Calculated properties

| compound | symmetry | functional | remark | energy of mixing from Ir4Co and Ir4Ru in the I4/m structure [meV/atom] |
|---|---|---|---|---|
| Co₂Ir₁₂Ru | No. 87 | BEEF-vdW | doubtful: it includes the strain energy of another functional's geometry | 4.505 |